a free-standing (110) slab of tetragonal (P42/nmc) ZrO$_2$ with 6 cation layers (hkl in the 3.6 × 3.6 × 5.2 Å cell setting, NH-for-O substitution at 2 per 26 Å² on each face) was studied in HSE06 on r²SCAN+rVV10 geometries (remark: not checked against measurements), where its parent bulk phase energy with the monoclinic (P21/c) bulk set to zero equals 95.3 meV per cation.
Within PBEsol on r²SCAN+rVV10 geometries, a free-standing (001) film of 2 cation layers cut from polar orthorhombic (Pca21) HfO2 (polar axis c, with 2 H2O taken up on each face per 26 Å² cell, faces named by its polarization as cut) (remark: not checked against measurements) is found to have a parent bulk phase energy with the monoclinic (P21/c) bulk set to zero of 60.0 meV per cation.
a free-standing (001) slab of tetragonal (P42/nmc) Hf$_{0.5}$Zr$_{0.5}$O$_2$ with 4 cation layers (bare slab with cations ordered in alternating Hf and Zr planes, Miller indices for a 3.6 × 3.6 × 5.2 Å cell) was studied in r²SCAN+rVV10 (remark: not checked against measurements), where its parent bulk phase energy with the monoclinic (P21/c) bulk set to zero equals 94.5 meV per cation.